Computed values

amorphous LaAlO3, reaction La-O + H2O → La-OH + H-O of one molecule with one La-O bond, at one 2.22 Å bond picked for a low transition state and for a low product, with the attacked La bonded to 6 O, and the leaving O to 3 La at angles of 118° and 127° to the bond, in the product
functional: r²SCAN+rVV10
remark: a learned potential made the glass; other bonds change too; the molecule falls apart with no barrier; the attacked bond doesn't fully break
distance from the attacked La to the leaving O: 2.44 Å
distance from the attacked La to the molecule's O: 2.39 Å
distance from the molecule's O to the transferred H: 2.86 Å
distance from the leaving O to the transferred H: 0.99 Å